Compound  Symmetry  Method  Formation enthalpy [eV per atom]
Rh2IrO6  C2/m  r²SCAN  -0.92